Computed values

[DFT (PBE)] LuScSi₂O₇ (C2), biaxial ε_∥ = +1.6%, (010) plane: CBM effective mass = 2.52 m0